otherwise H-covered Si(110), reaction Ge2H6(g) → GeH3* + GeH3* (dissociative adsorption) at two top atoms that surface each other across a trough (bare Si and bare Si), 1.25 nm² cell / r2SCAN+rVV10 (remark: not checked against measurements) / precursor-state adsorption energy before reaction (negative = bound) -0.31 eV / reaction energy relative to the separated reactants -2.35 eV
α-cristobalite SiO₂(101) with 4.9 single Si-OH groups per nm², reaction O-H* + AlMe2(OiPr) → O-AlMe(OiPr)* + CH4 (first ligand exchange), 1.63 nm² cell / rev-vdW-DF2//r2SCAN+rVV10 (remark: not checked against measurements) / precursor-state adsorption energy before reaction (negative = bound) -1.44 eV / net reaction energy including product desorption, from separated reactants to separated products -2.97 eV / reaction energy ΔE, separated reactants → adsorbed products (before desorption) -3.11 eV / E_des of the gaseous product 0.14 eV